Simulation summary

wurtzite ZnO (P63mc), Cu on Zn's site next to S on O's site, charge +1, spin 1, about Cs symmetry, nucleus: O with 4 Zn at 1.95 to 1.98 Å, 5.39 Å from the atom with the most spin by DD-PBE0 on HSE06 geometries -> ¹⁷O A<sub>iso</sub> -2.37 MHz, anisotropic ¹⁷O hyperfine coupling constant b (A∥ = a + 2b) -1.60 MHz, oxygen-17 quadrupole coupling constant (QCC) -0.55 MHz, Voronoi atomic spin population ρ 0.018 electrons
SiC (F-43m), under [211] uniaxial tensile stress by DFT (r2SCAN) -> bond distance r_Si–C (bond with the largest elongation, ε<sub>tensile</sub> = 0%) 1.886 angstrom, bond distance r_Si–C (bond with the largest elongation, ε<sub>tensile</sub> = 1%) 1.897 angstrom, bond distance r_Si–C (bond with the largest elongation, ε<sub>tensile</sub> = 2.5%) 1.915 angstrom, bond distance r_Si–C (bond with the largest elongation, ε<sub>tensile</sub> = 5%) 1.948 angstrom, bond distance r_Si–C (bond with the largest elongation, ε<sub>tensile</sub> = 7.5%) 1.986 angstrom, bond distance r_Si–C (bond with the largest elongation, ε<sub>tensile</sub> = 10%) 2.031 angstrom